First-principles data

the gas-phase dissociation ZnEt(OH)⁻ → Zn(OH)⁻ + C2H5 by ωB97M-V//ωB97X-D3(BJ) (remark: not checked against measurements; the ion is at best metastable) -> reaction energy for dissociation at 0 K 1.19 eV
InGaZnO4 (R3m) with Nb on 11.1% of the In sites (1.4×10²¹ cm⁻³), crystal with Ga and Zn in separate layers, periodic array of neutral dopants, at the undoped r2SCAN lattice, site symmetry m, no spin-orbit coupling by r²SCAN (remark: the same calculation in HSE06 missed its lab check; another form is close in energy, and other methods may prefer it) -> calculated bandgap shift upon doping, measured between the host-like band edges 0.025 eV
bixbyite In$_2$O$_3$ (Ia$\bar{3}$, No. 206), Ge-Si pair (Ge$_{\mathrm{In}}$–Si$_{\mathrm{In}}$), +2 charge state, on the indium site with 6 oxygen neighbors between 2.13 and 2.23 Å by r²SCAN (remark: such values missed their lab check) -> initial-state O 1s core-level shift ΔE$_B$ with respect to the perfect crystal for the atom at 2.8 Å from the defect centre 0.78 eV, initial-state O 1s core-level shift ΔE$_B$ with respect to the perfect crystal for the atom at 3.3 Å from the defect centre 0.89 eV, initial-state O 1s core-level shift ΔE$_B$ with respect to the perfect crystal for the atom at 3.4 Å from the defect centre 0.88 eV, initial-state O 1s core-level shift ΔE$_B$ with respect to the perfect crystal for the atom at 3.5 Å from the defect centre 1.01 eV, initial-state O 1s core-level shift ΔE$_B$ with respect to the perfect crystal for the atom at 4.2 Å from the defect centre -0.15 eV
NbSi$_2$ (P6$_2$22, No. 180), site-exchange disorder, long-range order parameter S = 0.50, with 1 fully ordered and 0 fully disordered by r2SCAN on PBEsol geometries (remark: the lattice partly rebuilt itself on relaxing; not fully relaxed) -> approximate Nb share of the projected DOS at the Fermi level 79 %, approximate Si share of the projected DOS at the Fermi level 21 %
amorphous indium gallium zinc oxide with an atomic ratio of In:Ga:Zn = 3:1:2, Ga atom (bonded to 4 O; 3.45 Å from the defect) at an O vacancy (charge +2; the missing O was bonded to 2 In and 1 Ga; nearest metals In at 2.3 Å, In at 2.4 Å, Ga at 2.6 Å, Zn at 3.4 Å and Ga at 3.5 Å) by r²SCAN (remark: not checked against measurements; a learned potential made the glass; without the cell's charged background, about 0.2 eV higher per unit of positive charge; with the core hole its sign may differ) -> initial-state Ga 1s binding energy relative to the average for gallium in the defect-free film -0.20 eV, initial-state contribution to the Ga 1s binding energy shift, referenced to the same atom with no defect present -0.14 eV
CH$_3$N(CH$_3$)CHC adsorbed on the Al/Ni termination of NiAl(110) by rev-vdW-DF2 -> Bader charge on the adsorbate (net) -1.33 e, Δφ on adsorption at 0.94 nm² per adsorbate -1.06 eV, highest harmonic wavenumber of the adsorbate 3026 cm-1
NH3 adsorbed on α-cristobalite SiO2(101) with 4.9 single silanols per nm², coverage 0.61 per nm², intact by rev-vdW-DF2//r2SCAN+rVV10 (remark: the same calculation in r2SCAN+rVV10 missed its lab check) -> ΔE$_{ads}$ (negative means binding) -0.70 eV
*HCOOH + *I → *HCOO + *HI on Mo(110) by RPBE//rev-vdW-DF2 (remark: not checked against measurements) -> energy of reaction with all species adsorbed separately 1.31 eV
wurtzite AlN with 41.7% Sc on the cation sublattice, the Sc atoms filling neighboring basal planes in turn, no external stress, supercell composition Al$_{28}$Sc$_{20}$N$_{48}$ by HSE06 (remark: this method missed its lab check) -> calculated E$_{gap}$ (counting any defect levels) 4.59 eV
amorphous-phase Ta$_{60}$Si$_{15}$N$_{25}$, quenched from the melt by PBEsol (remark: a learned potential made the glass) -> d$_{min}$(Si–Si) 2.27 angstrom, shortest d(Si–N) 2.35 angstrom, shortest d(Si–Ta) 2.47 angstrom, d$_{min}$(N–N) 2.50 angstrom, shortest d(N–Ta) 1.94 angstrom, d$_{min}$(Ta–Ta) 2.58 angstrom
amorphous gallium-zinc oxide (1:2 Ga:Zn), O atom (bonded to 3 Zn at 1.81 to 1.89 Å), melt-quench model no. 1, without defects by r2SCAN with semicore states (remark: such values missed their lab check; a learned potential made the glass) -> NQCC C_Q for ¹⁷O 2.87 MHz
free pair of neutral boron and carbon atoms, lowest state identified, atoms colliding head-on, vs. initial relative kinetic energy by scalar-relativistic LDA (remark: not checked against measurements) -> r$_{min}$ at 1000 eV 0.1763 angstrom, r$_{min}$ at 3000 eV 0.0877 angstrom